Formula & Space group & Theory & Calculated band gap [eV] \\
\hline
HfGe2MoTe3O2F16 & P1 & hybrid DFT (HSE06) & 2.9 \\